| Compound | Space group | System | Method | Remark | Result |
|---|---|---|---|---|---|
| PtInGaSe5 | #15 | no spin | r²SCAN+rVV10 | - | calculated direct gap Eg^dir 0.91 eV |
| MgNiGe3As4 | #2 | - | r²SCAN+rVV10 | - | heat of formation -0.20 eV/atom |
| Sr4CoFeN4 | #12 | - | DFT-r2SCAN | - | calculated Eg 0.00 eV |
| Ba2GaSe3 | C2 | - | DFT-r2SCAN | - | mean atomic volume 35.5 A^3/atom |
| TaFe2As3 | #11 | - | r²SCAN+rVV10 | - | total magnetic moment per atom 0.00 μB/atom |
| Ti2BC | #12 | (10-1) surface plane | DFT-r2SCAN | - | surface energy per unit area 2.75 J/m^2 |
| CaAgBi | #62 | - | r²SCAN+rVV10 | - | heat of formation -0.64 eV/atom |
| Ag2InSbO6 | #2 | - | r²SCAN+rVV10 | the magnetic order is undecided | total magnetic moment per atom 0.01 μB/atom |
| Mn2Ti3N5 | #123 | - | DFT-r2SCAN | - | density 5.71 g/cc; energy above the convex hull of competing phases 4 meV per atom; E_coh per atom 5.85 eV/atom; Fermi-level density of states 0.36 per eV per atom |
| V2MoO5 | C2/c | - | r²SCAN+U | - | mean atomic volume 11.0 A^3/atom |
| AgBi2SbO6 | #14 | - | r²SCAN+rVV10 | - | density 8.54 g/cc; energy above the convex hull of competing phases 24 meV per atom; E_coh per atom 4.11 eV/atom |
| Hf2Mo2N | #47 | - | DFT-r2SCAN | - | density 12.29 g/cc; energy above the convex hull of competing phases 60 meV per atom; E_coh per atom 6.57 eV/atom; Fermi-level density of states 0.49 per eV per atom |
| BiSc2O5 | #15 | - | r²SCAN+rVV10 | - | density 5.88 g/cc; energy above the convex hull of competing phases 66 meV per atom; E_coh per atom 5.97 eV/atom |
| Mg2HfAs | #10 | - | r²SCAN+rVV10 | - | mean atomic volume 20.8 A^3/atom |
| Gd2Ni2O5 | #26 | - | r²SCAN+U | - | heat of formation -2.48 eV/atom |
| VOSe | #14 | - | r²SCAN+rVV10 | - | heat of formation -1.72 eV/atom |
| WMoRe4C4 | #187 | (10-12) surface plane | DFT-r2SCAN | - | surface energy per unit area 3.77 J/m^2 |
| rock-salt cesium fluoride | #225 | - | DFT-HSE06 | - | calculated direct gap Eg^dir 7.53 eV |
| Au4MoTe4 | #29 | - | r²SCAN+rVV10 | - | total magnetic moment per atom 0.00 μB/atom |
| Bi2VTe5 | C2/m | - | r²SCAN+rVV10 | - | mean atomic volume 32.1 A^3/atom |
| TbY7H16 | #225 | - | DFT-r2SCAN | 4f moments left out | total magnetic moment per atom 0.00 μB/atom |
| FeSn2 | I4/mcm | double counting: fixed, bands: r2scan, kelvin: 600 | r²SCAN+DMFT at 600 K with a fixed double counting | - | DMFT magnetic-ion character of the band-edge states (lesser of the two edge values, 0 if there is no gap or a broad band defines it) 0.00 % |
| ScTi3O6 | #11 | - | r²SCAN+U | - | heat of formation -3.35 eV/atom |
| CuFe2GeC2O4F12 | #12 | - | r²SCAN+rVV10 | - | calculated Eg 1.74 eV |
| BaOsO3 | #221 | - | r²SCAN, Reuss's bound at 300 K | - | r2SCAN Reuss-averaged bulk modulus at 300 K 184.0 GPa |
| B3C3N2 | #115 | - | DFT-r2SCAN | - | mean atomic volume 6.0 A^3/atom |
| Ta2MnCoRu4 | #123 | - | DFT-r2SCAN | - | mean atomic volume 14.5 A^3/atom |
| gallium selenide | #187 | - | DD-r²SCANH with spin-orbit coupling | - | difference between the lowest direct and fundamental band gaps (E_dir − Eg) in DD-r2SCANH 0.00 eV |
| Zr2AlSb2 | #44 | - | r²SCAN+rVV10 | - | density 6.88 g/cc; energy above the convex hull of competing phases 32 meV per atom; E_coh per atom 4.95 eV/atom; Fermi-level density of states 0.35 per eV per atom |
| Ti2SeS2 | #4 | - | r²SCAN+rVV10 | the magnetic order is undecided | total magnetic moment per atom 0.00 μB/atom |
| CeICl | P63mc | - | r²SCAN+U | - | modulus of elasticity in shear 8 GPa; Young's modulus 20 GPa |
| Ti3MnC4 | #221 | - | DFT-r2SCAN | the magnetic order is undecided | total magnetic moment per atom 0.37 μB/atom |